- monoclinic ZrS<sub>2</sub> (P2<sub>1</sub>/m): r²SCAN shifted to the HSE06 gap calculated E<sub>onset</sub> − E<sub>g</sub> 0.37 eV, threshold energy for direct absorption of 10 per micrometer 2.43 eV, 589 nm absorption coefficient due to k-conserving transitions 0.14 per μm, ideal solar cell efficiency for a 0.5 μm thick absorber with direct absorption only 15.3 %
- hexagonal K<sub>2</sub>S<sub>2</sub> (P6<sub>3</sub>/mmc): r²SCAN+rVV10 shifted to the HSE06 gap calculated E<sub>onset</sub> − E<sub>g</sub> 0.04 eV, threshold energy for direct absorption of 10 per micrometer 3.72 eV, 589 nm absorption coefficient due to k-conserving transitions 0.00 per μm, ideal solar cell efficiency for a 0.5 μm thick absorber with direct absorption only 6.9 %
- La2GeBr2 (R-3m): r²SCAN+rVV10 shifted to the HSE06 gap calculated E<sub>onset</sub> − E<sub>g</sub> 0.13 eV, threshold energy for direct absorption of 10 per micrometer 0.89 eV, 589 nm absorption coefficient due to k-conserving transitions 22 per μm, ideal solar cell efficiency for a 0.5 μm thick absorber with direct absorption only 21.5 %
- orthorhombic SrCaZnSbAs (Cmc2<sub>1</sub>): r²SCAN+rVV10 shifted to the HSE06 gap calculated E<sub>onset</sub> − E<sub>g</sub> 0.13 eV, threshold energy for direct absorption of 10 per micrometer 2.10 eV, 589 nm absorption coefficient due to k-conserving transitions 10 per μm, ideal solar cell efficiency for a 0.5 μm thick absorber with direct absorption only 26.8 %
- triclinic RbCu<sub>2</sub>SnCl<sub>8</sub> (P-1): r²SCAN+rVV10 shifted to the HSE06 gap calculated E<sub>onset</sub> − E<sub>g</sub> 0.06 eV, threshold energy for direct absorption of 10 per micrometer 1.11 eV, 589 nm absorption coefficient due to k-conserving transitions 0.97 per μm, ideal solar cell efficiency for a 0.5 μm thick absorber with direct absorption only 22.1 %
- LiTlMnBr6 (P312): r²SCAN+U+rVV10 shifted to the HSE06 gap calculated E<sub>onset</sub> − E<sub>g</sub> 0.26 eV, threshold energy for direct absorption of 10 per micrometer 1.81 eV, 589 nm absorption coefficient due to k-conserving transitions 14 per μm, ideal solar cell efficiency for a 0.5 μm thick absorber with direct absorption only 24.3 %
- SbSeCl (Pnma): r²SCAN+rVV10 shifted to the HSE06 gap calculated E<sub>onset</sub> − E<sub>g</sub> 0.17 eV, threshold energy for direct absorption of 10 per micrometer 2.99 eV, 589 nm absorption coefficient due to k-conserving transitions 0.00 per μm, ideal solar cell efficiency for a 0.5 μm thick absorber with direct absorption only 13.9 %
- triclinic Cs<sub>4</sub>Ni<sub>3</sub>O<sub>6</sub> (P-1): r²SCAN+U shifted to the HSE06 gap calculated E<sub>onset</sub> − E<sub>g</sub> 0.13 eV, threshold energy for direct absorption of 10 per micrometer 2.45 eV, 589 nm absorption coefficient due to k-conserving transitions 0.00 per μm, ideal solar cell efficiency for a 0.5 μm thick absorber with direct absorption only 15.6 %
- triclinic ScPSe<sub>2</sub>S<sub>2</sub> (P-1): r²SCAN+rVV10 shifted to the HSE06 gap calculated E<sub>onset</sub> − E<sub>g</sub> 0.11 eV, threshold energy for direct absorption of 10 per micrometer 3.08 eV, 589 nm absorption coefficient due to k-conserving transitions 0.00 per μm, ideal solar cell efficiency for a 0.5 μm thick absorber with direct absorption only 14.1 %
- orthorhombic PaS<sub>2</sub>I (Pmmn): r²SCAN shifted to the HSE06 gap + spin-orbit coupling calculated E<sub>onset</sub> − E<sub>g</sub> 0.42 eV, threshold energy for direct absorption of 10 per micrometer 2.14 eV, 589 nm absorption coefficient due to k-conserving transitions 9.4 per μm, ideal solar cell efficiency for a 0.5 μm thick absorber with direct absorption only 24.3 %
- orthorhombic TiBrCl (Pmn2<sub>1</sub>): r²SCAN+U+rVV10 shifted to the HSE06 gap calculated E<sub>onset</sub> − E<sub>g</sub> 0.14 eV, threshold energy for direct absorption of 10 per micrometer 2.83 eV, 589 nm absorption coefficient due to k-conserving transitions 0.00 per μm, ideal solar cell efficiency for a 0.5 μm thick absorber with direct absorption only 6.0 %
- orthorhombic AgRhGeS<sub>4</sub> (Imma): r²SCAN shifted to the HSE06 gap calculated E<sub>onset</sub> − E<sub>g</sub> 0.14 eV, threshold energy for direct absorption of 10 per micrometer 2.14 eV, 589 nm absorption coefficient due to k-conserving transitions 9.3 per μm, ideal solar cell efficiency for a 0.5 μm thick absorber with direct absorption only 26.3 %
- trigonal Cs<sub>2</sub>CmF<sub>6</sub> (P-3m1): r²SCAN shifted to the HSE06 gap calculated E<sub>onset</sub> − E<sub>g</sub> 0.93 eV, threshold energy for direct absorption of 10 per micrometer 4.28 eV, 589 nm absorption coefficient due to k-conserving transitions 0.00 per μm, ideal solar cell efficiency for a 0.5 μm thick absorber with direct absorption only 1.6 %
- orthorhombic NaCa<sub>2</sub>HgF<sub>8</sub> (Pmmm): r²SCAN shifted to the HSE06 gap calculated E<sub>onset</sub> − E<sub>g</sub> 0.05 eV, threshold energy for direct absorption of 10 per micrometer 1.73 eV, ideal solar cell efficiency for a 0.5 μm thick absorber with direct absorption only 26.9 %
- rhombohedral SrCeP<sub>2</sub> (R-3m): r²SCAN+rVV10 shifted to the HSE06 gap calculated E<sub>onset</sub> − E<sub>g</sub> 0.38 eV, threshold energy for direct absorption of 10 per micrometer 1.66 eV, 589 nm absorption coefficient due to k-conserving transitions 43 per μm, ideal solar cell efficiency for a 0.5 μm thick absorber with direct absorption only 22.3 %
- rhombohedral CaBeAsH (R-3m): r²SCAN shifted to the HSE06 gap calculated E<sub>onset</sub> − E<sub>g</sub> 1.41 eV, threshold energy for direct absorption of 10 per micrometer 3.17 eV, 589 nm absorption coefficient due to k-conserving transitions 0.00 per μm, ideal solar cell efficiency for a 0.5 μm thick absorber with direct absorption only 2.8 %